Computed values

## intermetallic BaPd2Ag4 in I4/mmm, neutral vacant Pd site (VPd), relative to the pure elements, supercell of 28 atoms
PET-MAD-S 1.6 (machine-learned potential) results
formation energy: 1.66 eV

## As4 In7 P1 Sb2 in P1, neutral vacant Sb site (VSb) (site 2 of 2), relative to the pure elements, supercell of 28 atoms
DFT (PBEsol) results
formation energy: 2.10 eV

## Hf2FeCu in Fm-3m, neutral Hf-on-Fe antisite, 32-atom cell, from the pure elements
DFT (r2SCAN) results
formation energy: 2.08 eV

## Ca2Rh3Zn in R-3m, neutral Ca vacancy, 24-atom cell, from the pure elements
DFT (r2SCAN) results
formation energy: 2.69 eV

## ZrTi3V2Si6 in Pm, neutral Zr-on-V antisite (next to 8 Si, 2 Ti and 2 V), 24-atom cell, from the pure elements
DFT (PBEsol) results
formation energy: 0.25 eV

## Au4Ag3Bi in Pmma, neutral Ag vacancy (site 3 of 3), 32-atom cell, from the pure elements
AM05 results
remark: doubtful: it includes the strain energy of another functional's geometry
formation energy: 0.97 eV

## intermetallic La5Ag2Zn in I4/mcm, neutral vacant La site (VLa) (14-fold site), relative to the pure elements, supercell of 32 atoms
hybrid DFT (HSE06) results
remark: doubtful: it includes the strain energy of another functional's geometry
formation energy: 1.26 eV

## ordered CuIn0.5Ga0.5O2 in P-3m1, neutral vacant O site (VO) (next to 1 Cu and 3 Ga), relative to the pure elements, supercell of 32 atoms
DFT (LDA) results
remark: doubtful: it includes the strain energy of another functional's geometry
formation energy: 5.17 eV

## intermetallic Fe3Co4Ni5 in P-4m2, neutral Co on the Ni site (CoNi) (site 3 of 3), relative to the pure elements, supercell of 48 atoms
MACE-MPA-0 (machine-learned potential) results
formation energy: 0.15 eV

## C3 Hf8 N2 in C2/m, neutral vacant C site (VC) (site 2 of 2), relative to the pure elements, supercell of 26 atoms
DFT (PBEsol) results
formation energy: 3.28 eV

## intermetallic MgHfRhGa in F-43m, neutral H in an interstitial position (H_i), relative to the pure elements, supercell of 32 atoms
r²SCAN+SOC results
remark: doubtful: it includes the strain energy of another functional's geometry
formation energy: -0.02 eV

## La1 N1 O2 Sc2 in P-3m1, neutral C in an interstitial position (C_i), relative to the pure elements, supercell of 54 atoms
MACE-MPA-0 (machine-learned potential) results
formation energy: 3.17 eV

## intermetallic Ti3Fe8Al in R3m, neutral vacant Ti site (VTi) (next to 1 Al, 12 Fe and 3 Ti), relative to the pure elements, supercell of 36 atoms
SevenNet-l3i5 (machine-learned potential) results
formation energy: 3.20 eV

## Ta3Nb2N5 in P-6m2, neutral N interstitial, 40-atom cell, from the pure elements
hybrid DFT (HSE06) results
remark: doubtful: it includes the strain energy of another functional's geometry
formation energy: 4.64 eV

## intermetallic AuAg in P-3m1, neutral vacant Ag site (VAg), supercell size: 36 atoms, chemical potential limit: Au-rich
r²SCAN+rVV10 results
remark: doubtful: it includes the strain energy of another functional's geometry
formation energy: 0.87 eV

## intermetallic FeRh2Pt in P4/mmm, neutral vacant Rh site (VRh), relative to the pure elements, supercell of 32 atoms
SevenNet-0 (machine-learned potential) results
formation energy: 1.43 eV